Computed values

Crystal & Space group & Method & Nb–neighbour distance averaged over the 10 closest atoms [angstrom] \\
\hline
Ti2NbVSi8 & C222 & DFT-PBE & 2.702 \\